Computed values

Li2ClF (P4/mmm, no. 123); SevenNet-l3i5 (machine-learned potential); atomic volume: 13.0 A^3/atom